DFT (r2SCAN) run on orthorhombic SrCa₂Ga₄ (Immm) finished: electronic density of states near the Fermi level (within about 0.2 eV) = 0.540 states/eV per atom
rVV10 run on monoclinic ZrTe₂S₆ (C2/m) finished: atomic volume = 25.0 Å3/atom
revTPSS run on TiRu6Rh (Fm-3m) finished: theoretical bandgap = 0.00 eV
r2SCAN+D4 run on Rb2Cd2F4BrCl (I4mm) finished: enthalpy of formation = -2.34 eV per atom
optB88-vdW run on tetragonal TiCuAl₃ (I4mm) (remark: doubtful: the average over energy may be far from the value at the Fermi level itself, and can even change the other way) finished: electronic density of states near the Fermi level (within about 0.2 eV) = 0.464 states/eV per atom
PBEsol+DMFT run on hexagonal Mn₂Ge (P6₃/mmc), -0.5% (0001) biaxial strain finished: theoretical bandgap = 0.00 eV
mBEEF run on Rb2AgRhH6 (P-3m1), -1.5% biaxial strain in the (0001) plane finished: strain energy = 1.539 meV per atom, mean biaxial stress (tension positive) = -0.794 GPa
DFT (r2SCAN) run on L12 TiRh₃ finished: theoretical bandgap = 0.00 eV [observed: band gap = 0 eV (a metal, no gap)]
PBEsol+DMFT run on monoclinic YNbSe₄ (C2/c), -2% (010) biaxial strain finished: theoretical bandgap = 0.00 eV
DFT (r2SCAN) run on rhombohedral KAuH₂ (R3̄m) finished: enthalpy of formation = -0.28 eV per atom
TASK run on cubic BaSrMgMoO₆ (F4̄3m), at 5 GPa finished: theoretical minimum direct band gap = 2.954 eV
DFT (r2SCAN) run on tetragonal YRhInAl₄ (P4/mmm) finished: ρ_ab (phonon-limited, 300 K) = 9.976 μΩ-cm, c-axis electron-phonon resistivity at 300 K = 23.32 μΩ-cm, electron-phonon mass enhancement parameter λ = 0.235, mean free path l_e of conduction electrons at 300 K = 15.74 nm
DFT-PBEsol run on orthorhombic Ta₂TiCN₂ (Ama2) finished: minimum optical phonon frequency ω_min at the Γ point (imaginary modes negative) = 112.5 cm⁻¹, electron-phonon mass enhancement parameter λ = 0.788, mean free path l_e of conduction electrons at 300 K = 3.186 nm
hybrid DFT (HSE06) run on orthorhombic Cu₂SiSe₃ (Imm2) (remark: doubtful) finished: theoretical minimum direct band gap = 0.564 eV
DFT-PBEsol run on tetragonal V₄MoAl (P4/mmm), at 2 GPa finished: minimum optical phonon frequency ω_min at the Γ point (imaginary modes negative) = 104.2 cm⁻¹
hybrid DFT (HSE06) run on LaZn4Pd (F-43m) (remark: without LO-TO splitting) finished: highest phonon wavenumber at q = 0 (without LO–TO splitting) = 230 cm⁻¹
DFT (r2SCAN) run on monoclinic ordered Hg₀.₅Zn₀.₅Se (Cm), at 2 GPa finished: unit-cell edge length a = 13.69 Å, cell length b = 4.109 Å, lattice parameter c = 7.219 Å, ρ_calc = 7.029 g/cm^3, average nearest-neighbor distance = 2.480 Å, minimum first-shell coordination distance d_min of Hg = 2.632 Å
GFN1-xTB (tight binding) run on trigonal TiSi₃C₄ (P3m1) finished: C13 = 97.51 GPa, C33 = 337.0 GPa, C44 = 61.67 GPa, Poisson's ratio (Hill) = 0.292, longitudinal wave velocity of the polycrystalline aggregate = 9.698 km/s, isotropic aggregate V_S = 5.256 km/s
PET-OMAD-S (machine-learned potential) run on tetragonal YRh₃P (I4mm) finished: minimum optical phonon frequency ω_min at the Γ point (imaginary modes negative) = 114.1 cm⁻¹
hybrid DFT (HSE06) run on tetragonal NdPdGa₆ (P4/mmm) finished: theoretical bandgap = 0.00 eV
rSCAN run on orthorhombic Cs₂P₂SO₅ (Imm2), -2% (001) biaxial strain finished: theoretical minimum direct band gap = 4.704 eV
DFT (r2SCAN) run on trigonal Lu₂S₂Te (P3̄m1) finished: enthalpy of formation = -2.03 eV per atom
HSEsol run on hexagonal TiPt₂Ga (P6₃/mmc) finished: atomic volume = 15.6 Å3/atom
hybrid DFT (HSE06) run on monoclinic ordered Al₀.₄In₀.₂Ga₀.₄As (Cm), +1.2% (010) biaxial strain finished: minimum optical phonon frequency ω_min at the Γ point (imaginary modes negative) = 58.56 cm⁻¹